Q: What does r2SCAN meta-GGA give for TaNb$_2$Ni$_2$Al$_7$ (space group Cm) (P = 4 GPa)?
A: The D(E) averaged from about 0.4 eV below to about 0.4 eV above E$_F$ is 0.555 states/eV per atom.